Simulation summary

Ru2Rh4CoCu (C222); HSE; near-Fermi-level density of states (DOS, window half-width ≈ 0.2 eV) 0.571 states/eV per atom; spin polarization ratio near the Fermi energy -15.50 %; largest local spin magnetic moment μ_spin 2.363 Bohr magnetons
iron(II) sulfide (P6_3/mmc, #194); SevenNet-0 (machine-learned potential); B0 86 GPa [measured: FeS (phase not stated): bulk modulus 73 GPa]
Co4Ni3Cu (P2/m, #10), -1% uniaxial deformation along [010]; EAM (force field); volume per atom 11.1 A^3/atom
TiPtPb (F-43m, #216); EAM (force field); volume per atom 23.6 A^3/atom
Hg3Zn3Se4Te2 (Cm, #8), (100) plane strained biaxially by +0.8%; PET-MAD-S 1.6+D3(BJ) (machine-learned potential); elastic strain energy 0.684 meV/atom; mean in-plane stress (negative in compression) 0.510 GPa
Na2PbSiSe4 (I-42m); HSE; volume per atom 31.1 A^3/atom
SnHg3S4 (P-43m, #215), (001) plane strained biaxially by -1%; r²SCAN; volume per atom 27.7 A^3/atom
Li3NbS2Se2 (Cmm2); r²SCAN; conduction-band effective mass 1.77 m0
PbSrBiSbO6 (F-43m, #216); GGA-PBEsol; volume per atom 15.2 A^3/atom
TiPt3S8 (P-3m1, #164); r²SCAN+D3(BJ); lattice parameter a 3.517 Å; lattice constant c 21.17 Å; density 6.511 g/cc; mean nearest-neighbor separation 2.396 Å
Ta3PdAu2 (P4/mmm, #123), in the unit cell of Ta3PdPt2; r²SCAN; mean nearest-neighbor separation 2.802 Å; average Au-site bond length (12 nearest neighbors) 2.851 Å
WTiSn2Se8 (C2/m, #12), (001) plane strained biaxially by +1%; MACE-MPA-0 (machine-learned potential); volume per atom 26.3 A^3/atom
Mn2Fe3Pd3 (R-3m); r²SCAN (remark: not the ground state); calculated energy band gap 0.00 eV
Pd2AuCuSn4 (P312, #149); vdW-DF3-opt2; near-Fermi-level density of states (DOS, window half-width ≈ 0.4 eV) 0.388 states/eV per atom
Sc3Fe2RuSi3 (Amm2), -3.6% biaxial strain in the (001) plane, other dimensions held; GGA-PBEsol; calculated energy band gap 0.00 eV
SrMgZnF6 (P312, #149); HSE; calculated direct gap Eg,dir 7.811 eV